Simulation summary

formula	system	functional	remark	result
germanium (100) surface in the 2×1 reconstruction with one hydrogen atom at each end of every dimer	etch step (*Ge)2(*GeH)Ge• + CH2F2(g) → (*Ge)2(*GeH)GeF + CH2F(g) (the dangling bond taking F from CH2F2), 1.28 nm² cell	r2SCAN+rVV10	-	vibrational zero-point correction to ΔE‡ with respect to the pre-reaction adsorption complex -0.10 eV; change in zero-point energy from the separated reactants to the transition state -0.08 eV; ΔZPE for reactant adsorption 0.02 eV; ZPE(separated products) − ZPE(separated reactants) -0.16 eV
otherwise hydrogen-terminated Si(001)-2×1 surface	reaction CH3* + H* → CH4(g) (recombinative desorption) at facing atoms of two dimer rows (Si-CH3 and Ge-H), 2.36 nm² cell	r2SCAN+rVV10	-	ZPE correction to E_a -0.06 eV; zero-point correction to ΔE_rxn to the separated products 0.02 eV
OH-terminated α-quartz SiO2(0001) (geminal silanols, 9.7 OH/nm²)	etch step (*O)SiCl3 + HCl(g) → *OH + SiCl4(g) (HCl breaking the last Si-O back bond; once the site has reacted with 1 HCl), 1.44 nm² cell	r2SCAN+rVV10	-	vibrational zero-point correction to ΔE‡ with respect to the pre-reaction adsorption complex -0.07 eV; change in zero-point energy from the separated reactants to the transition state -0.01 eV; ΔZPE for reactant adsorption 0.06 eV; ZPE(separated products) − ZPE(separated reactants) 0.11 eV
non-crystalline HfF4	ligand transfer F* + Si(CH3)3(NMe2) → NMe2* + SiF(CH3)3, which hands NMe2 to a top Hf atom (originally bonded to 6 F), 1.39 nm² cell	r2SCAN+rVV10	one site of one small amorphous model	change in zero-point energy from the adsorbed state to the transition state -0.02 eV; zero-point vibrational energy correction to the TS energy, with separated reactants as the zero of energy 0.00 eV; ΔZPE of adsorption before reaction 0.02 eV; ΔE_ZPE for the reaction, from isolated reactants to isolated products 0.01 eV